Task: estimate the rVV10 result for ZrTiPtS6 in P3m1.
Answer: formation energy -1.19 eV/atom

Q: What does r²SCAN give for HfTiNbN3 in I4mm (at 4.5 GPa)?
A: The softest optical mode frequency at q = 0 (negative if unstable) is 130.6 cm⁻¹.